First-principles data

1. Heusler Co₂TiGe, double counting: fixed, kelvin: 600, wavelength: 633: r2SCAN+DMFT at 600 K with a fixed double counting energy gap of the paramagnetic phase in the DMFT optical-response calculation 0.0 eV, reflectance at a wavelength of 633 nm from dynamical mean-field theory 54 %, DMFT absorption coefficient at 633 nm 58.8 per μm, conductivity spectral weight from 0 to 0.5 eV in DMFT, normalised to its band-theory value 79 %, solar absorptance αs of the smooth metallic surface (DMFT) 46 %, daylight transmittance of a 10 nm film of the metal from dynamical mean-field theory 17 %
2. Bi2Ge3O9 (P63/m): a fit to the RPA's screening (on r2SCAN's bands) range-separation parameter 1.30 Å⁻¹
3. YIn(AsO₄)₂ (I-4m2, tetragonal): r²SCAN electronic part of the relative permittivity at the r²SCAN level 3.55
4. (101) Cs₃GeTe₃ surface (C2/c, monoclinic): r2SCAN+rVV10 (remark: perhaps lowered by a distortion) surface energy per unit area 0.35 J/m^2